Calculated properties

Ca$_{2}$CdIBr$_{5}$ (space group Cm) (+1.2% [010] uniaxial strain) was studied in rVV10, where its lowest optical phonon frequency at Γ (imaginary shown as negative) equals 30.52 1/cm. Within GGA-PBEsol, Ti$_{2}$N (space group R$\bar{3}$m) is found to have a lowest optical phonon frequency at Γ (imaginary shown as negative) of 234.5 1/cm. MoPt (space group P$\bar{6}$m2) was studied in PET-MAD-S 1.6 (machine-learned potential), where its lowest optical phonon frequency at Γ (imaginary shown as negative) equals 140.3 1/cm. ordered Ga$_{0.25}$Sc$_{0.25}$In$_{0.5}$N (space group Cm) (under biaxial strain of +2% in the (100) plane) was studied in r²SCAN, where its lowest optical phonon frequency at Γ (imaginary shown as negative) equals 25.73 1/cm. Within r²SCAN+D3(BJ), Te$_{2}$Se (space group R3m) (under biaxial strain of -2.4% in the (0001) plane) is found to have a lowest optical phonon frequency at Γ (imaginary shown as negative) of 87.56 1/cm, an average lattice thermal conductivity at room temperature of 3.188 W/mK, a κ$_{lat}$ ⊥ c at room temperature of 4.253 W/mK, a c-axis κ$_{lat}$ at room temperature of 1.056 W/mK and a directionally averaged lattice thermal conductivity at room temperature without isotope scattering of 3.211 W/mK. HfRh$_{2}$Co (space group P4/mmm) was studied in GGA-PBEsol, where its lowest optical phonon frequency at Γ (imaginary shown as negative) equals 135.2 1/cm. ordered CdS$_{0.8}$Te$_{0.2}$ (space group R3m) was studied in DFT-LDA, where its lowest optical phonon frequency at Γ (imaginary shown as negative) equals 19.21 1/cm. Pd$_{2}$Tl$_{3}$ (space group P$\bar{3}$m1) was studied in GGA-PBEsol, where its lowest optical phonon frequency at Γ (imaginary shown as negative) equals 62.19 1/cm.